Computed values

formula & space group & system & theory & V/N [Å³ per atom] \\
\hline
CuMnS2 & Pna2_1, #33 & ISPIN = 1 & GGA-PBE & 16.9 \\